1. BaTaO3 [Pm-3m], V_O× center: r2SCAN E_vac (most electronegative element) 6.89 eV, net magnetic moment of the vacancy supercell relative to the pristine supercell 0.00 Bohr magnetons